At the HSE06 on r²SCAN geometries level, an O atom (bonded to 4 In; 3.80 Å from the defect) at interstitial H (charge +1; as a hydroxyl; nearest metals Zn at 2.4 Å, In at 2.7 Å, In at 2.8 Å, In at 3.0 Å and In at 3.5 Å) in a-In-Zn-O (cation ratio In:Zn = 5:1) (remark: such values missed their lab check; a learned potential made the glass) shows a ¹⁷O QCC (C_Q) of 2.95 MHz.

At the PBEsol level, a single Ru adatom on Cu(111) with Cr in a quarter of its top layer (remark: the same calculation in r2SCAN+rVV10 missed its lab check on metal adatoms; the program warned about an electronic state; functionals disagree on its spin; the added element's arrangement is assumed) shows an Eb of the adatom relative to the free atom (negative = bound) of -5.619 eV.

At the LDA level, Gd-substituted Pbca HfO2 (antipolar orthorhombic), Gd/(all cations) = 6.25%, compensating O vacancy site fraction = 1.56% (clamped to the polar phase's (001) plane at -3% biaxial strain, in its own lowest orientation, one quasi-random Hf30Gd2O63 cell) (remark: not checked against measurements) shows an energy above the polar Pca2_1 film of -80.9 meV per formula unit.

At the r²SCAN+rVV10//rev-vdW-DF2 level, CH3CH* on TiSi2(131) (C54 phase, Si/Ti termination, cell with a < b < c) (remark: the same calculation in rev-vdW-DF2 missed its lab check) shows a formation energy w.r.t. CH4(g) + H2(g) of 0.87 eV.

According to r2SCAN, the pair of substitutional Mn on the Al site and off-centre substitutional O on the Ni site in nickel monoaluminide [Pm-3m] (CsCl type structure, 108-site supercell, 3.24 Å apart, on lattice sites 2.48 Å apart, sharing 1 host neighbour, O beside 4 Al and 1 Ni) has a closest O-Al contact of 1.98 Å and a displacement of O from the ideal lattice site of 1.17 Å.

According to DD-PBE0 on HSE06 geometries, the Ga-Au pair (GaSi–AuSi) in elemental silicon (charge +1, spin 1/2, about Cs symmetry) has a total net spin on gold atoms of 0.14 electrons, a total net spin on gallium atoms of 0.01 electrons and a total net spin on silicon atoms of 0.84 electrons.

According to ωB97M-V/C-PCM//B3LYP-D4, the cleavage of the Si–N bond of the silicon nitride cluster model Si(NH2)3-NH2 by H3PO4 in aqueous solution (1 further explicit water, etchant at 1 mol/L, associative path) (remark: this method missed its lab check; ωB97M-V's Si-N barriers are far below those from measured etch rates) has a largest free energy barrier at 25 °C measured from the reactants or any preceding minimum of 27.5 kJ/mol and a base-10 logarithm of the per-bond Eyring rate in s⁻¹ at 25 °C and an etchant concentration of 1 mol L⁻¹ of 8.0.

At the PBEsol ΔSCF on HSE06 geometries level, an N atom (bonded to 3 Si at 1.69 to 1.75 Å; 2.9 Å from the defect's centre; 3.6 Å into the amorphous Si2N2O from the interface) at an N vacancy (charge +1; 4.6 Å into the amorphous Si2N2O from the interface) in a stack of Si2N2O on Si(001) (remark: atoms' shifts narrowly missed their lab check; one small model of the interface) shows a XPS binding-energy shift of N 1s from the same atom's defect-free value of 0.87 eV, an initial-state component of the N 1s CLS vs. the same atom in the defect-free cell of 0.85 eV and a final-state component of the N 1s CLS vs. the same atom in the defect-free cell of 0.02 eV.

At the RPBE//rev-vdW-DF2 level, the reaction SiH2Cl2* → SiHCl2* + H* on Si-terminated IrSi(011) (axes b < a < c) precovered with 2.5 CH2CHCH2 per nm² (1.57 nm² cell) (remark: the reactant is unbound in this method, so this means little) shows an activation barrier relative to the adsorbed reactant of 1.38 eV.

According to PBEsol + non-self-consistent spin-orbit coupling on rescaled r²SCAN geometries, a free-standing (0001) slab, 0.98 nm thick, of tantalum heminitride [P-3m1] (6 atomic layers, both faces Ta-terminated and cut 1.26 Å above the next N layer, 300 K, current along [11-20]) (remark: not checked against measurements) has a width-normalised Sharvin conductance GSh/W of 7.92 G₀/nm, a ballistic conductance per unit cross-sectional area of 0.629 ×10¹⁵ S/m², a ballistic conductance per unit area relative to bulk of 0.961 and a conductivity ratio σ/σ_bulk assuming equal, constant relaxation times of 0.729.

According to optB88-vdW//rev-vdW-DF2, the reaction N2H4* → 2 NH2* on Rh(111) precovered with 2.5 Me-amd per nm² (1.57 nm² cell, Me-amd: N,N'-dimethylacetamidinate) (remark: not checked against measurements) has a reaction energy with each species adsorbed separately of -1.28 eV.

According to r²SCAN+rVV10, the reaction O-SiCl3* + H2O2 → O-SiCl2(OOH)* + HCl (co-reactant's ligand exchange; following O-H* + SiCl4 → O-SiCl3* + HCl; the grafted Si is bonded to one O of the surface) on α-cristobalite SiO2(101) at a hydroxyl coverage of 4.9 nm⁻² (one OH per silanol Si) (1.63 nm² cell) has a calculated energy gap of the unreacted thin slab including surface states of 6.62 eV, a calculated band gap Eg of the thin slab with surface states at the transition-state geometry of 4.63 eV and a calculated thin-slab band gap with surface states for the product surface after any gaseous product has desorbed of 5.72 eV.